First-principles data

Fe3O4 (Cmcm) by r2SCAN+U → 1D u_rms(Fe) at 0 K 0.042 Å, 1D u_rms(O) at 0 K 0.055 Å